First-principles data

formula	symmetry	theory	atomic volume [A^3/atom]
La3CuTiS7	P63	PBEsol	22.0
ordered InAs0.875Sb0.125	R3	MACE-MPA-0+D3(BJ) (machine-learned potential)	26.8